{"compound": "Ru9Al", "space_group": "P-6m2, hexagonal", "system": "in the Ru9Co lattice", "method": "PBEsol+DMFT", "largest paramagnetic-state d-shell local moment at long times [μ_B]": 0.103, "max. instantaneous d moment [μ_B]": 1.577, "quasiparticle mass enhancement 1/Z": 1.172}
{"compound": "Hf4Ni4BiSb3", "space_group": "Fmm2", "method": "PBEsol+DMFT", "largest paramagnetic-state d-shell local moment at long times [μ_B]": 0.049, "max. instantaneous d moment [μ_B]": 1.038, "quasiparticle mass enhancement 1/Z": 1.066}